Computed values

r²SCAN with spin–orbit coupling gives Cu3GaAl2Se6 (C2, no. 5) (remark: The undoped crystal's own electrons and holes change the coefficient by 10 μV/K or more up to 10¹⁸ per cm³ at 900 K, and the second set's often at heavier doping and lower temperature too. Those values hang on the gap, and on giving electrons and holes the same relaxation time. r2SCAN usually makes a gap too narrow. HSE06 gives these bands a gap of 1.87 eV) a undoped Seebeck coefficient with scattering by density of states (600 K) of -919 μV/K and a undoped Seebeck coefficient with scattering by density of states (900 K) of -597 μV/K.
HSE06 with spin–orbit coupling predicts that La3Cu3Sb4 (I-43d, no. 220) has a undoped Seebeck coefficient with scattering by density of states (300 K) of -642 μV/K, a undoped Seebeck coefficient with scattering by density of states (600 K) of -348 μV/K and a undoped Seebeck coefficient with scattering by density of states (900 K) of -241 μV/K.
HSE06 with spin–orbit coupling gives BiSe2 (C2/m, no. 12) a undoped Seebeck coefficient with scattering by density of states (300 K) of -615 μV/K, a undoped Seebeck coefficient with scattering by density of states (600 K) of -382 μV/K and a undoped Seebeck coefficient with scattering by density of states (900 K) of -264 μV/K.
HSE06 with spin–orbit coupling predicts that NiP (Pbca, no. 61) has a undoped Seebeck coefficient with scattering by density of states (300 K) of -12 μV/K, a undoped Seebeck coefficient with scattering by density of states (600 K) of -18 μV/K and a undoped Seebeck coefficient with scattering by density of states (900 K) of -18 μV/K.